Calculated properties

At the r²SCAN with the gap of HSE06, with independent particles level, two-layer pseudowollastonite (CaSiO₃) shows an extinction coefficient κ of the film at a wavelength of 365 nm of 0.00 and an optical constant n of the film at a wavelength of 365 nm of 1.67.
At the HSE06 level, TlY₂CuSe₄ (Cmcm, no. 63) shows a theoretical bandgap of 1.59 eV.
According to HSE06, AgGeSiP₃ (Cm, no. 8) has a theoretical minimum direct band gap of 0.39 eV.
According to r2SCAN, the (111) surface of TaZn2Al (P4/mmm) has a surface energy σ of 1.89 J/m^2.
At the r2SCAN level, Sc₃ZrO (R3m, no. 160) shows a bulk modulus B of 89 GPa.
At the r2SCAN level, rhombohedral Ca₃SiO₅(11-20) shows a surface energy σ of 1.37 J/m^2.
At the r²SCAN+rVV10 level, Hf₂CuSi₄(021) (Cmcm, no. 63) shows a surface energy σ of 2.12 J/m^2.
At the PBEsol level, Ti₄GeN₂ (Cmcm, no. 63) shows a magnetic moment of 0.00 μ_B/atom.
According to PBE0, In₂SiO₅ (Pnnm, no. 58) has a static dielectric constant κ of 7.4.
At the r2SCAN level, Mn24Al5 (I-43m) shows a magnetic moment of 0.00 μ_B/atom.
According to r²SCAN0, Zn₂AuF₅ (C2/c, no. 15) has a theoretical minimum direct band gap of 4.24 eV, a ρ of 6.64 g/cm3 and an energy relative to competing phases of 124 meV atom⁻¹.
At the phonons at Γ and the response to a field (r²SCAN) level, Zn₂GeS₄ (I-42m, no. 121) shows an ε_s (AMSET input) of 8.3 and an effective polar optical phonon energy ħω_po of 35 meV.
At the r²SCAN+rVV10 level, Zn3TeS2 (Fdd2) shows a heat of formation of -0.79 eV per atom.
According to Boltzmann equation in PET-OMat, on a structure that the potential relaxed and DFT didn't, Gd₃YO₆ (R-3, no. 148) (temperature: 300) has a MLIP-BTE average phonon linewidth normalized by frequency at room temperature of 2.13 %, an off-diagonal fraction κ_OD/κ_L at room temperature (phonon Boltzmann transport, MLFF) of 5.66 %, a four-phonon scattering rate normalized to the total rate for heat-carrying phonons at room temperature (BTE with MLP force constants) of 2.9 % and a Λ_50 at room temperature (phonon BTE, MLIP) of 79.4 nm.
According to HSE06, CdGaAsS (R3m) (remark: with a line 86% as strong at 259 cm⁻¹) has a wavenumber of the most intense infrared band calculated with HSE06 of 314 cm-1.
At the r²SCAN+rVV10 level, ScIn3S6 (I41/amd) (temperature: 300) shows a κ_ph ∥ c (300 K, BTE, r2SCAN) of 2.52 W m-1 K-1.